{"formula": "tetragonal ordered W0.5Mo0.5O3", "sg": "P4cc, no. 103", "case": "-0.75% (001) biaxial strain", "xc": "DFT-r2SCAN", "V/N [Å3/atom]": 13.4}
{"formula": "tetragonal Ca4PSbO", "sg": "I4mm, no. 107", "case": "-0.8% (001) biaxial strain", "xc": "PBE+D3(BJ)", "V/N [Å3/atom]": 23.1}
{"formula": "WTiS2Te2", "sg": "P-6m2", "xc": "PBE+D3(BJ)", "V/N [Å3/atom]": 20.6}
{"formula": "rhombohedral Co3AuSi6", "sg": "R-3m, no. 166", "xc": "DFT-PBE", "V/N [Å3/atom]": 13.7}